Compound & Space group & Case & Theory & Remark & Result \\
\hline
Zn+Zr co-substituted rocksalt GaN (cation-site fractions: 12.5% Zn, 12.5% Zr) & - & stress-free, one quasi-random Ga36Zn6Zr6N48 cell & DFT (PBEsol) & the same calculation in r2SCAN+rVV10 missed its lab check & relative energy with respect to the wurtzite phase 566.0 meV per formula unit \\
gaseous MoEtCl⁻ & - & sextet, rearranged, anion of: chloro(ethyl)molybdenum & ωB97X-D3(BJ) & - & E_ZPE 1.721 eV \\
gaseous TaCl4(SMe) & - & - & PBE0-D3(BJ) & - & total dipole moment 2.14 D; HOMO level -7.93 eV; calculated H-L gap 4.43 eV; zero-point energy (ZPE) 117.4 kJ mol⁻¹; S°_298 453 J/(mol K); harmonic wavenumber of the strongest infrared band 368 cm^-1 \\
Ge DB backed by three Ge atoms near the Ge(001)/Al₂O₃ interface & - & 0.7 Å into the Ge from interface 1, the upper (001) face of Ge against Al2O3, total charge +1, reaction: Ge-H + H on an anion → bare Ge + H2 & r2SCAN + harmonic transition-state theory & one path at one site in one model; an end point may not be fully relaxed; only H's modes are counted; no tunnelling; not checked against measurements & deuterium kinetic isotope effect (k_H/k_D) for the backward reaction at 125 °C 1.7; deuterium kinetic isotope effect (k_H/k_D) for the backward reaction at 400 °C 1.8 \\
tetragonal polymorph of Hf₀.₂₅Zr₀.₇₅O₂ (P42/nmc) with germanium replacing 6.25% of the host cations & - & stress-free, one quasi-random Zr23Hf7Ge2O64 cell & r2SCAN+rVV10 & the cell is held, and may deform if free & Z*(Ge), mean 3.91 e; Z*(Zr), mean 5.40 e; Z*(Hf), mean 5.34 e; Z*(O), mean -2.65 e \\
amorphous In-Ga-Zn oxide (In:Ga:Zn = 2:2:1) & - & O atom (bonded to 3 In and 1 Ga; to 2 In and 1 Ga without the defect; 2.56 Å from the defect) at interstitial H (charge -1; as a hydroxyl; nearest metals Ga at 2.4 Å, In at 2.6 Å, In at 2.7 Å, In at 3.2 Å and In at 3.2 Å) & r2SCAN meta-GGA & such values missed their lab check; a learned potential made the glass; metals trap two of the electrons, and in HSE06 such forms are almost never as stable as charge +1; includes a lasting rearrangement of the glass; the sign means little, as η is near 1 & NQCC C_Q for ¹⁷O -4.80 MHz; asymmetry parameter η of the electric field gradient tensor 0.96 \\
SiMe3(NMe2) adsorbed on bare amorphous InGaZnO4 & - & coverage 0.86 per nm², intact & r2SCAN+rVV10 & one small patch, and a learned potential made the glass & shortest interfacial N-Zn bond, adsorbate N to substrate Zn 2.07 Å; largest change in Si-N bond length on adsorption 0.094 Å; largest change in C-N bond length on adsorption 0.037 Å; largest change in Si-C bond length on adsorption -0.012 Å \\
Ta & Im3̄m, #229 & O bound to a monovacancy, O next to 5 Ta & r2SCAN meta-GGA & - & d_min(O-Ta) 2.12 Å; off-centre distance of oxygen from the closest ideal tantalum site (vacated) 1.56 Å \\